DFT results

a-InGaZnO₄ (cooled at 3 K/ps) with interstitial F, charge -1, as a fluoride ion, with F bonded to Ga at 2.00 Å, Ga at 2.05 Å by r2SCAN (remark: a learned potential made the glass) -> highest harmonic wavenumber of the defect's atoms, with the host held 358 cm-1, Bader charge of that F -0.81 e
O-site N dopant in amorphous InGaZnO (In/Ga/Zn = 3/1/1), charge -1, as a nitride ion, with N bonded to Zn at 1.93 Å, In at 2.05 Å, In at 2.07 Å, In at 2.15 Å by r2SCAN (remark: a learned potential made the glass) -> highest harmonic wavenumber of the defect's atoms, with the host held 685 cm-1, Bader charge of that N -1.51 e
interstitial fluorine in amorphous indium gallium zinc oxide (In:Ga:Zn = 3:1:2), charge -1, as a fluoride ion, with F bonded to Zn at 1.94 Å, In at 2.18 Å by r2SCAN (remark: a learned potential made the glass) -> highest harmonic wavenumber of the defect's atoms, with the host held 400 cm-1, Bader charge of that F -0.79 e
O-site F dopant in amorphous InGaZnO (In/Ga/Zn = 4/1/1), charge +1, as a fluoride ion, with F bonded to Ga at 1.92 Å, In at 2.31 Å, In at 2.42 Å by r2SCAN (remark: a learned potential made the glass) -> highest harmonic wavenumber of the defect's atoms, with the host held 428 cm-1, Bader charge of that F -0.80 e
N_O in amorphous In-Ga oxide (In:Ga = 2:1), charge -1, as a nitride ion, with N bonded to Ga at 1.89 Å, Ga at 1.92 Å, Ga at 1.95 Å, In at 2.24 Å by r2SCAN (remark: a learned potential made the glass) -> highest harmonic wavenumber of the defect's atoms, with the host held 726 cm-1, Bader charge of that N -1.61 e
N_O in amorphous In-Ga oxide (In:Ga = 1:2), charge -1, as a nitride ion, with N bonded to Ga at 1.87 Å, Ga at 1.96 Å, In at 2.16 Å, In at 2.19 Å by r2SCAN (remark: a learned potential made the glass) -> highest harmonic wavenumber of the defect's atoms, with the host held 725 cm-1, Bader charge of that N -1.55 e
F_O in amorphous Ga-Zn oxide (Ga:Zn = 2:1), charge +1, as a fluoride ion, with F bonded to Ga at 1.91 Å, Ga at 1.94 Å by r2SCAN (remark: a learned potential made the glass) -> highest harmonic wavenumber of the defect's atoms, with the host held 396 cm-1, Bader charge of that F -0.77 e
N on O's site in amorphous In-Zn oxide (In:Zn = 1:1), charge -1, as a nitride ion, with N bonded to Zn at 1.97 Å, In at 2.06 Å, In at 2.18 Å, In at 2.31 Å by r2SCAN (remark: a learned potential made the glass) -> highest harmonic wavenumber of the defect's atoms, with the host held 665 cm-1, Bader charge of that N -1.51 e